| formula | space group | system | method | result |
|---|---|---|---|---|
| triclinic Na2Ba2UO2S4 | P-1, triclinic | - | r2SCAN | Vzz(Na) 0.80 ×10²¹ V/m²; EFG asymmetry parameter η at the Na site 0.94; Na quadrupolar coupling constant CQ (absolute value) 2.00 MHz; position of the highest-frequency peak in the sodium NQR spectrum 1.14 MHz; Vzz(Ba) 7.63 ×10²¹ V/m²; EFG asymmetry parameter η at the Ba site 0.48 |
| monoclinic Ce3Si2S8I | C2/c, monoclinic | - | r2SCAN | net magnetization 0.068 T |
| tetragonal ordered LaZn2Sn0.5Ge1.5 | P-4m2, tetragonal | Sn-119 Mossbauer data | r2SCAN | Sn isomer shift relative to CaSnO3 or SnO2 2.06 mm/s; Sn quadrupole splitting 1.38 mm/s; Vzz(Sn) -16.6 ×10²¹ V/m²; EFG asymmetry parameter η at the Sn site 0.00 |
| Ti6C5O | C2/m | - | r2SCAN | optical reflectivity R at 450 nm 44 %; optical reflectivity R at 550 nm 40 %; optical reflectivity R at 633 nm 37 %; optical reflectivity R at 650 nm 37 % |
| rhombohedral Li2Fe3VO8 | R-3m, rhombohedral | - | r²SCAN+U | formation energy relative to the convex hull 107 meV per atom; theoretical density 4.11 g/cc |
| full-Heusler Co2HfGa | - | - | r2SCAN | interband contribution to ε2 at 3 eV 15; interband contribution to ε2 at 5 eV 14 |
| K2MgNiF6 | P4/mmm | - | r²SCAN+U | cell volume per atom 13 A^3/atom |
| C10H8N2S | P-1 | - | r²SCAN + SOC | VB spin splitting 0.00 meV; spin-splitting parameter α of the valence band 0.00 eV Å; spin splitting ΔCB 0.00 meV; linear spin-splitting coefficient of the conduction band 0.00 eV Å |